Simulation summary

Crystal & Symmetry & System & Theory & Remark & Result \\
\hline
CF3C(O)CC(O)CF(O)O on Cu(111) & - & - & rev-vdW-DF2 & this method missed its lab check & energy of formation from H$_2$O(g), CH$_4$(g), HF(g) and H$_2$(g) 10.93 eV \\
Ru growth on Ru(0001) by thermal ALD with (2,3-dimethyl-1,3-butadiene)Ru(CO)$_3$, CH$_3$CH$_2$I and H$_2$ pulsed in that order & - & doses: 10 Pa for 2 s then 100 Pa for 10 s then 100 Pa for 10 s, with 5 s purges, dmbd: 2,3-dimethylbutadiene & a mean-field microkinetic model on optB88-vdW//rev-vdW-DF2 (worse than guessing on published processes) & this model missed its lab check; the model has no sink for the precursor's carbon, so any that stays limits growth; self-limited growth, with solid C favoured & net Ru loading per cycle at T = 200 °C 0.51 atoms/nm²; net Ru loading per cycle at T = 300 °C 1.9 atoms/nm²; net Ru loading per cycle at T = 400 °C 2.4 atoms/nm² \\
gas-phase dissociation dmae⁺ (rearranged) → (CH3)2NCH2CH2⁺ (rearranged) + O & - & parent molecule: 2-dimethylaminoethoxyl radical & ωB97M-V//ωB97X-D3(BJ) & not checked against measurements & dissociation energy D_0 3.86 eV \\
non-crystalline In–Ga–Zn oxide with [In]:[Ga]:[Zn] = 1:3:6 & - & O atom (bonded to 1 Ga and 2 Zn; 2.93 Å from the defect) at an O vacancy holding two H (charge +2; as one H on metal and a hydroxyl; the missing O was bonded to 1 In, 1 Ga and 2 Zn; nearest metals Ga at 1.9 Å, Zn at 2.0 Å, Zn at 2.2 Å, In at 3.1 Å and Ga at 3.5 Å) & LAK on r2SCAN geometries & such values missed their lab check; a learned potential made the glass & NQCC C_Q for ¹⁷O 4.57 MHz \\
SiGe (F-43m) with Al on 0.926% of the Si sites (2.2×10²⁰ cm⁻³) & - & ordered alloy, periodic array of neutral dopants, at the undoped r2SCAN lattice, no spin-orbit coupling & LAK on r2SCAN geometries & not checked against measurements & free-hole density normalized to the dopant density (p/N$_{dop}$) 1 \\
scission of RhF$_5$* into RhF$_4$* and F* on Si-terminated MnP-type RhSi(011) (cell axes ordered b < a < c) & - & - & r2SCAN+rVV10//rev-vdW-DF2 & the same calculation in rev-vdW-DF2 missed its lab check; the saddle is mainly another motion than the bond's breaking; further bonds break past the saddle & activation barrier relative to the adsorbed reactant 0.14 eV \\
monoclinic Ga$_2$O$_3$ & - & H interstitial adjacent to N on the O site, lowest-energy structure taken separately for each charge & HSE & not checked against measurements & lowest principal elastic dipole moment at charge 0 (positive sign: defect expands the lattice) 2.1 eV; P$_2$ (q = 0), elastic dipole tensor eigenvalue with P$_1$ ≤ P$_2$ ≤ P$_3$ (positive for expansion) 4.1 eV; maximum eigenvalue of the elastic dipole tensor P$_{ij}$ for q = 0 (positive = expansive) 5.1 eV \\
beta-Si$_3$N$_4$ & P6$_3$/m & C interstitial, spin magnetic moments of 1 and 2 μB in charge states +1 and 0, respectively, metastable in charge state +1 & HSE & - & mass-weighted structural difference ΔQ = (Σ m$_i$ ΔR_i²)^½ between charge states +1 and 0 8.62 amu^½ Å; max. atomic displacement, +1/0 2.02 Å \\
the aqueous cleavage of the Si-O bond of Si(OH)3-OGe(OH)3 (a cluster model of SiGe's oxide) by water & - & 3 further explicit waters, in pure water, associative path & LC-ωPBE-D3(BJ)/SMD//B3LYP-D4 & this method missed its lab check & Gibbs free energy barrier at 25 °C (largest rise from the reactants or any preceding minimum) 76.7 kJ mol⁻¹; log₁₀(k$_{TST}$/s⁻¹) per bond (pure H₂O, 25 °C) -0.6 \\
NH$_2$* on Al/Co-terminated CoAl(110) & - & - & rev-vdW-DF2 & - & shortest N–Al bond length between adsorbate and surface 1.94 Å; shortest N–Co bond length between adsorbate and surface 2.00 Å; N–H bond length in the adsorbate 1.02 Å \\
electron-impact dissociative attachment of TaCl$_3$Br$_2$ gas forming TaCl$_2$Br$_2$ and Cl⁻ & - & - & ωB97M-V//ωB97X-D3(BJ) & not checked against measurements & reaction threshold energy from thermochemistry at 0 K -0.12 eV \\
diamond cubic Si & Fd$\bar{3}$m & Pt on a lattice site adjacent to As on a lattice site, charge -1, spin 1, about C3v symmetry, nucleus: Si with 4 Si at 2.36 to 2.37 Å, 3.8 Å from the atom with the most spin, mean of 6 alike & r2SCAN on HSE06 geometries & the ground state is unsure; sensitive to the k-mesh & atomic spin population (Voronoi partitioning) 0.043 electrons \\
the gas-phase addition MoOCl4 + SiH2Cl2 → Mo(SiH2ClO)Cl5 & - & - & ωB97X-D3(BJ) & - & Mo partial charge in the first reactant (Hirshfeld scheme) 0.82 e; length of the reacting Si–Cl bond in the second reactant 2.04 Å; BO_Mayer(Si–Cl) of the reacting bond in reactant 2 1.18; Hirshfeld (stockholder) charge of silicon in the second reactant 0.35 e \\
MnP-type NiSi & Pnma & structure optimized with r2SCAN, axes chosen so that c > a > b & PBEsol + Boltzmann transport with a constant mean free path & the same calculation in r2SCAN missed its lab check & low-field Hall coefficient R$_0$ for H ∥ a at T = 295 K 0.710 ×10⁻¹⁰ m³/C; normal Hall coefficient at 295 K (low field along b, negative for n-type conduction) -3.75 ×10⁻¹⁰ m³/C; initial slope dρ_H/dB of the ordinary Hall resistivity at 295 K for B ∥ c (negative if electron-like) 0.398 ×10⁻¹⁰ m³/C; orientation-averaged normal Hall coefficient at 295 K (low field, negative for n-type conduction) -0.881 ×10⁻¹⁰ m³/C \\
dissociation of aqueous [VOF$_3$(H$_2$O)$_2$] into H⁺ and [VOF$_3$(OH)(H$_2$O)]⁻ & - & - & PBE0-D3(BJ)/SMD//B3LYP-D4 with 12 explicit outer waters & the same calculation in ωB97M-V/SMD missed its lab check; the method's mean absolute error on like measurements is 2.2 log units & pKa (25 °C) 1.6 \\
one niobium atom on an unsupported, defect-free monolayer of 1H-MoTe$_2$ & - & - & HSE06+rVV10 on r2SCAN+rVV10 geometries & not checked against measurements; the top is a crossing of two electronic states; assumes that the spin changes freely & cross-layer diffusion barrier from the global-minimum site 4.33 eV \\
gas-phase reaction Al(CH2CHCH2)I2 → Al(CH2CHCH2)I + I & - & - & rev-vdW-DF2//PBE0-D3(BJ) & not checked against measurements & reaction enthalpy at 298 K 299.2 kJ mol⁻¹ \\
gaseous SnMe(OMe)3 & - & name: trimethoxo(methyl)tin & binary-encounter-Bethe (BEB) theory on Hartree-Fock orbitals with an ωB97M-V threshold & not checked against measurements & total ionization cross section at an incident electron energy of 10 eV 0.0434 Å²; total ionization cross section at an incident electron energy of 12 eV 0.657 Å²; total ionization cross section at an incident electron energy of 15 eV 2.14 Å²; total ionization cross section at an incident electron energy of 20 eV 5.88 Å²; total ionization cross section at an incident electron energy of 30 eV 12.1 Å²; total ionization cross section at an incident electron energy of 50 eV 17.7 Å² \\
α-quartz SiO2 & P3221 & Mg on Si's site next to interstitial H, net spin 1 μB at charge +2 and 0 μB at charge +1 & HSE & it has rearranged away from the named sites; the same atoms are lower as another defect; such energies were too low in their lab check & classical (Franck-Condon) emission energy for radiative electron capture at charge +2 5.77 eV; E$_{opt}$ (vertical), hole photoionization to the valence band from charge +2 2.06 eV \\
tungsten silicide WSi$_2$ & I4/mmm & Al on the W site & RPBE on r2SCAN geometries & not checked against measurements; may not be converged with the cell's size & defect formation energy of dissolved Al, chemical potentials fixed by bulk Al and bulk W 3.09 eV \\
isolated neutral Sr–Hf atom pair & - & lowest-energy state found, with respect to the isolated atoms & scalar-relativistic r2SCAN & not checked against measurements; lacks spin-orbit coupling, which matters here & interatomic potential energy U(r) at r = 1.8 Å 8.689 eV; interatomic potential energy U(r) at r = 2 Å 3.829 eV; interatomic potential energy U(r) at r = 2.2 Å 1.567 eV; interatomic potential energy U(r) at r = 2.4 Å 0.508 eV; interatomic potential energy U(r) at r = 2.6 Å -0.067 eV; interatomic potential energy U(r) at r = 2.8 Å -0.412 eV \\
gas-phase reaction MoMe6 + H2O → MoMe5(OH) + CH4 & - & - & transition-state theory on ωB97M(2)//PBE0-D3(BJ) & not checked against measurements; the barrier from the reactants' complex may be much higher & decadic logarithm of the rate per molecule (s⁻¹) at T = 200 °C with 100 Pa of the co-reactant -4.2; decadic logarithm of the rate per molecule (s⁻¹) at T = 300 °C with 100 Pa of the co-reactant -3.1; decadic logarithm of the rate per molecule (s⁻¹) at T = 400 °C with 100 Pa of the co-reactant -2.3 \\
an adlayer of (CH3)3CN on Si-terminated hexagonal MoSi2(10-11) & - & 1.78 nm² cell & rev-vdW-DF2 & not checked against measurements & ΔE$_f$ per adsorbate at θ = 0.6 nm⁻² (ref. CH$_4$(g), NH$_3$(g), H$_2$(g)) 1.68 eV; ΔE$_f$ per adsorbate at θ = 1.1 nm⁻² (ref. CH$_4$(g), NH$_3$(g), H$_2$(g)) 1.68 eV; ΔE$_f$ per adsorbate at θ = 1.7 nm⁻² (ref. CH$_4$(g), NH$_3$(g), H$_2$(g)) 1.69 eV; ΔE$_f$ per adsorbate at θ = 2.2 nm⁻² (ref. CH$_4$(g), NH$_3$(g), H$_2$(g)) 1.71 eV; ΔE$_f$ per adsorbate at θ = 2.8 nm⁻² (ref. CH$_4$(g), NH$_3$(g), H$_2$(g)) 1.84 eV; ΔE$_f$ per adsorbate at θ = 3.4 nm⁻² (ref. CH$_4$(g), NH$_3$(g), H$_2$(g)) 2.05 eV \\
WHCp2 adsorbed on W(110) & - & - & rev-vdW-DF2 & this method missed its lab check & energy of formation from W(s), CH$_4$(g) and H$_2$(g) 7.73 eV \\